Computed values

α-cristobalite SiO2(101) with 4.9 OCH3 per nm², N atom (in C6H6N; bonded to H and C, and to C of the surface; accepting an H bond from O, donating an H bond to O) of reacted aniline (split into C7H9N (with CH3 from the slab, with no bond to the surface) and H (on O)), coverage 0.61 per nm² / r2SCAN on r2SCAN+rVV10 geometries (remark: other products may be lower) / ground-state QTAIM charge of N: -1.25 e / Bader charge of N with the core hole (hole charge included): -1.24 e / Bader electrons gained by the adsorbate upon core-hole creation (overestimates the charge transfer): 0.37
clean (111) surface of copper, N atom (bonded to C and Mo, and to Cu of the surface) of intact adsorbed Mo(NtBu)2(NMe2)2, coverage = 0.67/nm2 / r2SCAN on r2SCAN+rVV10 geometries / ground-state QTAIM charge of N: -1.10 e / Bader charge of N with the core hole (hole charge included): -1.10 e / Bader electrons gained by the adsorbate upon core-hole creation (overestimates the charge transfer): 0.79
monoclinic HfO2(010) between TiN(001) electrodes, N atom (bonded to 5 Ti at 2.01 to 2.11 Å; 2.2 Å from the defect's centre; 2.0 Å into the electrode from the electrode's outer plane) at a Ti vacancy (4.2 Å into the electrode from the electrode's outer plane) in a stack / r²SCAN (remark: one small model of the interface; the stack has a lower, rebuilt form) / ground-state QTAIM charge of N: -1.70 e
clean (10-10)-oriented GaN surface, surface N atom (bonded to 3 Ga, and to Al of the adsorbate; 0.1 Å above the adsorbate-free surface's top heavy atom; one of 2 alike) beside reacted AlEt3 (split into C2H5Al (on Ga and N) and 2 × C2H5 (on Ga)), coverage = 1.01/nm2 / r2SCAN on r2SCAN+rVV10 geometries (remark: other products may be lower) / ground-state QTAIM charge of N: -1.83 e / Bader charge of N with the core hole (hole charge included): -1.47 e / initial-state N 1s CLS range over like atoms (max − min): 0.09 eV
amorphous Si3N4 terminated with 4.3 F and 4.3 NH per nm², surface N atom (bonded to H and 2 Si, and to Al of the adsorbate; 0.8 Å below the adsorbate-free surface's top heavy atom) beside intact adsorbed AlMe2Cl, coverage = 0.86/nm2 / r2SCAN on r2SCAN+rVV10 geometries (remark: one small patch, and a learned potential made the glass; the surface is metastable, as it has a lower form) / ground-state QTAIM charge of N: -2.03 e / Bader charge of N with the core hole (hole charge included): -1.63 e
TiC (space group Fm-3m), interstitial N, most stable site, N takes a site of C and pushes that atom out, N next to 6 Ti, host C displaced off the lattice sites / r²SCAN / q_Bader(N): -1.69 e / N Bader volume: 11.3 Å^3
amorphous InGaZnO4 with 6.9 OH per nm², N atom (bonded to 2 C and Si) of intact adsorbed SiH2(NEt2)2, coverage 0.43 per nm² / r2SCAN on r2SCAN+rVV10 geometries (remark: one small patch, and a learned potential made the glass; the surface is metastable, as it has a lower form; at best metastable, as a reacted form is lower; a bond of the surface opens) / ground-state QTAIM charge of N: -1.52 e / Bader charge of N with the core hole (hole charge included): -1.32 e / Bader electrons gained by the adsorbate upon core-hole creation (overestimates the charge transfer): 0.14
clean (110) surface of tungsten, N atom (bonded to 2 H and C, and to W of the surface) of intact adsorbed BuNH2, coverage = 0.88/nm2 / r2SCAN on r2SCAN+rVV10 geometries / ground-state QTAIM charge of N: -1.25 e / Bader charge of N with the core hole (hole charge included): -1.34 e / Bader electrons gained by the adsorbate upon core-hole creation (overestimates the charge transfer): 0.45
hydroxylated monoclinic HfO2(-111), with 2.3 terminal OH and 2.3 bridging OH per nm², N atom (bonded to C and W; one of 2 alike) of intact adsorbed W(NtBu)2(NMe2)2, coverage 0.57 per nm² / r2SCAN on r2SCAN+rVV10 geometries (remark: at best metastable, as a reacted form is lower) / ground-state QTAIM charge of N: -1.16 e / Bader charge of N with the core hole (hole charge included): -1.08 e / Bader electrons gained by the adsorbate upon core-hole creation (overestimates the charge transfer): 0.20
AlN(10-10), with one NH2 on each top Al and one H on each top N, surface N atom (bonded to 2 H and Al, and to Sn of the adsorbate; donating an H bond to N; level with the adsorbate-free surface's top heavy atom) beside the adsorbed product of the step N-H* + Sn(NMe2)4 → N-Sn(NMe2)3* + HNMe2, coverage 1.08 per nm² / r2SCAN on r2SCAN+rVV10 geometries (remark: the product may have lower forms) / ground-state QTAIM charge of N: -1.58 e / Bader charge of N with the core hole (hole charge included): -1.42 e
bare Rh(111), N atom (bonded to 2 C and Al, and to Rh of the surface; one of 3 alike) of intact adsorbed Al(NMe2)3, coverage 1.01 per nm² / r2SCAN on r2SCAN+rVV10 geometries / ground-state QTAIM charge of N: -1.35 e / Bader charge of N with the core hole (hole charge included): -1.26 e / Bader electrons gained by the adsorbate upon core-hole creation (overestimates the charge transfer): 0.62
one nitrogen atom introduced into the amorphous Ta50N32O18 structure, one supercell, highest-energy transition state of the easiest percolating path, with Ta atoms at 2.01, 2.02 and 2.10 Å / r²SCAN (remark: a learned potential made the glass) / partial charge on nitrogen from Bader analysis: -1.49 e / estimated partial volume per N atom: 2.4 Å^3 / maximum host-atom displacement (N atom): 0.66 Å
Ru(0001), with a full layer of H in fcc hollows, N atom (bonded to 3 C and Al) of intact adsorbed AlH3(NMe3), coverage 0.99 per nm² / r2SCAN on r2SCAN+rVV10 geometries (remark: the hole is probably overscreened in this small cell) / Bader charge of N with the core hole (hole charge included): -1.19 e / Bader electrons gained by the adsorbate upon core-hole creation (overestimates the charge transfer): 0.52
amorphous Si2N2O terminated with 1.7 NH2, 3.4 OH and 3.4 NH per nm², surface N atom (bonded to 2 H and Si, and to C of the adsorbate; donating 2 H bonds to N; 0.6 Å below the adsorbate-free surface's top heavy atom) beside intact adsorbed MeCHO, coverage = 0.85/nm2 / r2SCAN on r2SCAN+rVV10 geometries (remark: one small patch, and a learned potential made the glass; the surface is metastable, as it has a lower form; at best metastable, as a reacted form is lower) / ground-state QTAIM charge of N: -1.36 e / Bader charge of N with the core hole (hole charge included): -1.33 e
hydroxylated anatase TiO2(001), with 4.7 terminal OH per nm², N atom (in C9H24N3Ti; bonded to 2 C and Ti; one of 3 alike) of the adsorbed product of the step O-H* + Ti(NEtMe)4 → O-Ti(NEtMe)3* + HNEtMe, coverage 0.78 per nm² / r2SCAN on r2SCAN+rVV10 geometries (remark: the real surface's full reconstruction is left out; the product may have lower forms) / ground-state QTAIM charge of N: -1.25 e / Bader charge of N with the core hole (hole charge included): -1.18 e / Bader electrons gained by the adsorbate upon core-hole creation (overestimates the charge transfer): 0.12
clean (100) facet of the cubic polymorph of TaN (distorted structure), N atom (bonded to 2 C and Zr, and to Ta of the surface; N-C 1.47 to 1.48 Å, N-Zr 2.33 Å, N-surface Ta 2.33 Å; one of 2 alike) of intact adsorbed Zr(NEtMe)4, coverage = 0.65/nm2 / r2SCAN on r2SCAN+rVV10 geometries (remark: the thin slab distorts; the surface is metastable, as it has a lower form; the hole is probably overscreened in this small cell) / Bader charge of N with the core hole (hole charge included): -1.20 e / Bader electrons gained by the adsorbate upon core-hole creation (overestimates the charge transfer): 0.59
α-tin monoxide, missing O atom neighboring N replacing O, charge +1, atom: N with 4 Sn at 2.15 to 2.24 Å, part of the defect / r²SCAN / N Bader charge q (ground state): -1.58 e
clean (110)-oriented GaAs surface, N atom (in FN; bonded to F, and to As and Ga of the surface) of reacted NF3 (split into FN (on As and Ga) and 2 × F (on Ga)), coverage = 0.74/nm2 / r2SCAN on r2SCAN+rVV10 geometries (remark: other products may be lower) / ground-state QTAIM charge of N: -0.53 e
OH-terminated m-ZrO2(-111) (4.5 bridging OH nm⁻²), N atom (in C4H13HfN2O; bonded to 2 C and Hf) of the adsorbed product of the step O-Hf(NMe2)3* + H2O → O-Hf(NMe2)2(OH)* + HNMe2 (earlier: Hf(NMe2)4 binds at O-H and loses NMe2 as HNMe2), coverage = 0.75/nm2 / r2SCAN on r2SCAN+rVV10 geometries (remark: the product may have lower forms) / ground-state QTAIM charge of N: -1.32 e / Bader charge of N with the core hole (hole charge included): -1.21 e / Bader electrons gained by the adsorbate upon core-hole creation (overestimates the charge transfer): 0.21
c-boron nitride, Mg replacing B neighboring C replacing B, charge state 0 / r²SCAN / q_Bader(N) for one atom 3.0 Å from the defect center: -2.23 e / average Bader charge of 2 B atoms 3.4 Å from the defect center: 2.19 e / q_Bader(B) for one atom 3.8 Å from the defect center: 2.20 e